[HSE06 hybrid DFT] ZnAg2SiS2Se2 in Fmm2: effective mass of electrons = 0.19 m_0
[vdW-DF-C09] WPtCaO6 in P312: effective mass of electrons = 3.31 m_0
[DFT (PBEsol)] Cd2MgS3 in P3m1: effective mass of electrons = 0.16 m_0
[DFT-LDA] Zn2CdS3 in I-4m2, biaxially strained by +0.75% in the (001) plane: effective mass of electrons = 0.14 m_0